Formula & Space group & System & Method & Remark & Conduction band minimum below the vacuum level [eV] \\
\hline
α-LiAlO2 & R-3m & (11-20) surface, 5.6 Å film & GGA-PBE & - & 2.48 \\
PbCl₂(110) & Fm-3m & 9.8 Å thick & HSE & - & 2.94 \\
CdSn₂O₃(100) & C2/m & 13.7 Å thick & PBE0@PBE & - & 2.36 \\
CdPSe₃ & R-3 & 2D form, 2L & LAK & - & 4.02 \\
GaAlSe₃(010) & Cm & 5.7 Å thick & vdW-DF & - & 4.29 \\
RbK₅Cl₆(010) & C2/m & 6.7 Å thick & GGA-PBE & - & 1.59 \\
BaLa₂HfO₆ & - & slab model of the (001) surface, approximately 9 Å thick, indexed in the ordered unit cell, with Y on the outermost La sites & GGA-PBEsol & - & 1.50 \\
Cd2SeTe & P3m1 & (11-20) surface, 13.3 Å film & DFT-LDA & - & 4.35 \\
ordered Cd₀.₇₅Zn₀.₂₅S₀.₅Se₀.₅(010) & Cm & 10.4 Å thick & GGA-PBE & - & 4.33 \\
CuPt-ordered GaAs₀.₅Sb₀.₅(11-20) & - & 4.2 Å thick & r²SCAN & - & 3.76 \\
ordered Ga₀.₅In₀.₅As₀.₅Sb₀.₅(11-20) & P3m1 & 8.7 Å thick & GGA-PBEsol & - & 3.85 \\
Li2ClF & P4/mmm & (110) surface, 11.9 Å film & HSE06@PBE & doubtful: the cells may differ in a second way, such as a distortion that only some of them made, so their differences needn't come from the stated change & 1.00 \\